1. TaMo3S6Se2 (P-6m2), point defect P(S) (site 3 of 3), 1 in 18: rVV10 ΔE_sub 1.64 eV
2. TiV3 (Fm-3m), point defect Hf(Ti), 1 in 8: DFT-r2SCAN ΔE_sub 0.47 eV
3. Y8Ge5Te (I-4), point defect Sb(Ge) (site 1 of 2), 1 in 10: PET-OMat-S (machine-learned potential) ΔE_sub -0.21 eV
4. Fe5Pt3 (Cmmm), point defect Cu(Pt) (next to 8 Fe and 4 Pt), 1 in 12: DFT-PBEsol ΔE_sub 0.45 eV